Formula	Space group	Theory	ΔE_f [eV per atom]
CrCs2F5	P4/mmm	PBEsol	-2.8